Calculations on herderite (CaBe(PO4)F) with r2SCAN shifted to the HSE06 gap yield a direct absorption onset at α = 1 μm⁻¹ of 8.85 eV, a calculated offset of the absorption onset above the band gap of 0.71 eV, a direct absorption onset at α = 10 μm⁻¹ of 9.51 eV, a direct absorption coefficient at 589 nm of 0.00 per μm and an ideal PCE at 0.5 μm absorber thickness (direct transitions only) of 0.0 %.

With r2SCAN shifted to the HSE06 gap, we obtain for Mg15ZnO16 in P4/mmm a direct absorption onset at α = 1 μm⁻¹ of 6.38 eV, a calculated offset of the absorption onset above the band gap of 0.30 eV, a direct absorption onset at α = 10 μm⁻¹ of 6.85 eV, a direct absorption coefficient at 589 nm of 0.00 per μm and an ideal PCE at 0.5 μm absorber thickness (direct transitions only) of 0.0 %.

Calculations on monoclinic Hg2SiF8 in C2/m with r2SCAN shifted to the HSE06 gap yield a direct absorption onset at α = 1 μm⁻¹ of 4.55 eV, a calculated offset of the absorption onset above the band gap of 0.72 eV, a direct absorption onset at α = 10 μm⁻¹ of 5.39 eV, a direct absorption coefficient at 589 nm of 0.00 per μm and an ideal PCE at 0.5 μm absorber thickness (direct transitions only) of 0.0 %.

Calculations on tetragonal C24H20O4PRe in I-4 with r2SCAN+rVV10 shifted to the HSE06 gap yield a direct absorption onset at α = 1 μm⁻¹ of 4.99 eV, a calculated offset of the absorption onset above the band gap of 0.09 eV, a direct absorption onset at α = 10 μm⁻¹ of 5.00 eV, a direct absorption coefficient at 589 nm of 0.00 per μm and an ideal PCE at 0.5 μm absorber thickness (direct transitions only) of 0.0 %.

With r2SCAN+rVV10 shifted to the HSE06 gap, we obtain for C5H4ClNO3S in P21/c a direct absorption onset at α = 1 μm⁻¹ of 4.47 eV, a calculated offset of the absorption onset above the band gap of 0.19 eV, a direct absorption onset at α = 10 μm⁻¹ of 5.03 eV, a direct absorption coefficient at 589 nm of 0.00 per μm and an ideal PCE at 0.5 μm absorber thickness (direct transitions only) of 0.0 %.

With r2SCAN+U shifted to the HSE06 gap, we obtain for HgMn4Cl8 in C2/m a direct absorption onset at α = 1 μm⁻¹ of 3.10 eV, a calculated offset of the absorption onset above the band gap of 0.26 eV, a direct absorption onset at α = 10 μm⁻¹ of 4.16 eV, a direct absorption coefficient at 589 nm of 0.00 per μm and an ideal PCE at 0.5 μm absorber thickness (direct transitions only) of 2.0 %.

With r2SCAN+rVV10 shifted to the HSE06 gap, we obtain for Sr2NI in R-3m a direct absorption onset at α = 1 μm⁻¹ of 2.89 eV, a calculated offset of the absorption onset above the band gap of 0.05 eV, a direct absorption onset at α = 10 μm⁻¹ of 3.58 eV, a direct absorption coefficient at 589 nm of 0.00 per μm and an ideal PCE at 0.5 μm absorber thickness (direct transitions only) of 5.8 %.

With r2SCAN shifted to the HSE06 gap, we obtain for La2CuTiO6 in P21/c a direct absorption onset at α = 1 μm⁻¹ of 3.34 eV, a calculated offset of the absorption onset above the band gap of 0.38 eV, a direct absorption onset at α = 10 μm⁻¹ of 3.40 eV, a direct absorption coefficient at 589 nm of 0.00 per μm and an ideal PCE at 0.5 μm absorber thickness (direct transitions only) of 1.8 %.

With r2SCAN+rVV10 shifted to the HSE06 gap, we obtain for monoclinic Cs2PrBiS4 in P2/m (remark: 4f levels left out) a direct absorption onset at α = 1 μm⁻¹ of 3.05 eV, a calculated offset of the absorption onset above the band gap of 0.45 eV, a direct absorption onset at α = 10 μm⁻¹ of 3.47 eV, a direct absorption coefficient at 589 nm of 0.00 per μm and an ideal PCE at 0.5 μm absorber thickness (direct transitions only) of 3.6 %.

Calculations on Sr2CuNpO6 in C2/m with r2SCAN shifted to the HSE06 gap yield a direct absorption onset at α = 1 μm⁻¹ of 3.55 eV, a calculated offset of the absorption onset above the band gap of 0.54 eV, a direct absorption onset at α = 10 μm⁻¹ of 3.84 eV, a direct absorption coefficient at 589 nm of 0.00 per μm and an ideal PCE at 0.5 μm absorber thickness (direct transitions only) of 1.4 %.

Calculations on trigonal CsBiMgBr6 in P312 with r2SCAN shifted to the HSE06 gap + spin-orbit coupling yield a direct absorption onset at α = 1 μm⁻¹ of 3.26 eV, a calculated offset of the absorption onset above the band gap of 0.03 eV, a direct absorption onset at α = 10 μm⁻¹ of 3.32 eV, a direct absorption coefficient at 589 nm of 0.00 per μm and an ideal PCE at 0.5 μm absorber thickness (direct transitions only) of 2.5 %.

Calculations on monoclinic Ba2HfSe4 in P2_1/m with r2SCAN+rVV10 shifted to the HSE06 gap yield a direct absorption onset at α = 1 μm⁻¹ of 3.29 eV, a calculated offset of the absorption onset above the band gap of 0.39 eV, a direct absorption onset at α = 10 μm⁻¹ of 3.69 eV, a direct absorption coefficient at 589 nm of 0.00 per μm and an ideal PCE at 0.5 μm absorber thickness (direct transitions only) of 3.2 %.

Calculations on orthorhombic SrY2S4 in Pnma with r2SCAN shifted to the HSE06 gap yield a direct absorption onset at α = 1 μm⁻¹ of 3.48 eV, a calculated offset of the absorption onset above the band gap of 0.72 eV, a direct absorption onset at α = 10 μm⁻¹ of 4.05 eV, a direct absorption coefficient at 589 nm of 0.00 per μm and an ideal PCE at 0.5 μm absorber thickness (direct transitions only) of 1.7 %.

With r2SCAN+rVV10 shifted to the HSE06 gap, we obtain for C8H20Br2N2 in P21/c a direct absorption onset at α = 1 μm⁻¹ of 6.27 eV, a calculated offset of the absorption onset above the band gap of 0.06 eV, a direct absorption onset at α = 10 μm⁻¹ of 6.43 eV, a direct absorption coefficient at 589 nm of 0.00 per μm and an ideal PCE at 0.5 μm absorber thickness (direct transitions only) of 0.0 %.

Calculations on rhombohedral MgInGaO4 in R3m with r2SCAN shifted to the HSE06 gap yield a direct absorption onset at α = 1 μm⁻¹ of 3.94 eV, a calculated offset of the absorption onset above the band gap of 0.19 eV, a direct absorption onset at α = 10 μm⁻¹ of 4.77 eV, a direct absorption coefficient at 589 nm of 0.00 per μm and an ideal PCE at 0.5 μm absorber thickness (direct transitions only) of 0.0 %.

Calculations on NaI3O8 in P-4 with r2SCAN shifted to the HSE06 gap yield a direct absorption onset at α = 1 μm⁻¹ of 4.72 eV, a calculated offset of the absorption onset above the band gap of 0.07 eV, a direct absorption onset at α = 10 μm⁻¹ of 4.78 eV, a direct absorption coefficient at 589 nm of 0.00 per μm and an ideal PCE at 0.5 μm absorber thickness (direct transitions only) of 0.0 %.